* rhombohedral NiPt (0001) (space group R-3m): DFT (r2SCAN) (remark: on the Ni side of (0001), with the saddle 0.20 eV below the gas) DFT-r2SCAN reaction barrier for H2O dissociation starting from the free molecule and clean surface 0.00 eV
* monoclinic Au2AsP2 (space group C2/m): DFT (r2SCAN) G 34 GPa, Young modulus 90 GPa
* TlNbO3 (space group P4mm): DFT (PBEsol) G 29 GPa, Young modulus 76 GPa
* rhombohedral As2Te2Se (space group R-3m): r2SCAN+D4 formation enthalpy -0.04 eV per atom